First-principles data

Formula  Case  Method  Remark  Bond dissociation energy at 0 K [eV]
gas-phase dissociation FeCpEt(CO)2 → FeCpEt(CO) + CO  -  B2GP-PLYP-D3(BJ)//ωB97X-D3(BJ)  not checked against measurements; a ground state's spin is unsure  1.70
InCl₂(hmds)(g) → InCl₂(g) + hmds(g)  hmds: bis(trimethylsilyl)amido  PBE0-D3(BJ)//ωB97X-D3(BJ)  not checked against measurements  3.18
gas-phase dissociation Zr(tBu)(OMe)3 → Zr(OMe)3 + tBu  -  r²SCAN-D4//ωB97X-D3(BJ)  not checked against measurements  2.33
gas-phase dissociation MnCp(CO)(N2) → MnCp(CO) + N2  -  r²SCAN-D4//ωB97X-D3(BJ)  not checked against measurements; a ground state's spin is unsure  0.77
gas-phase dissociation GeEt2Cl2 → GeEt2Cl + Cl  -  CCSD(T)//ωB97X-D3(BJ)  not checked against measurements  4.33
the gas-phase dissociation BCl2(NC4H8) → BCl(NC4H8) + Cl  ligand: pyrrolidino  CCSD(T)//ωB97X-D3(BJ)  not checked against measurements  5.19
gas-phase dissociation Se(NEtMe)2 → Se(NEtMe) + NEtMe  -  r²SCAN-D4//ωB97X-D3(BJ)  not checked against measurements  1.49
gas-phase dissociation SbMe2(NEt2) → SbMe2 + NEt2  -  r²SCAN-D4//ωB97X-D3(BJ)  not checked against measurements  1.92
vapor-phase Sb(NCO)₃ splitting into neutral Sb(NCO)₂ and NCO fragments  -  PBE0-D3(BJ)//ωB97X-D3(BJ)  not checked against measurements  3.35